Simulation summary

Compound & Case & Functional & Remark & Bond length Cl-Hf [Å] & Height above the adsorbate-free surface's top heavy atom [Å] \\
\hline
bare monoclinic HfO2(-111) & Cl atom (in Cl2Hf; bonded to Hf) of the adsorbed product of the step HfCl3* → HfCl2* + Cl* (earlier: HfCl4 dissociates at its bond to Cl), coverage 0.76 per nm² & r2SCAN+rVV10 & the product may have lower forms & 2.33 & 3.3 \\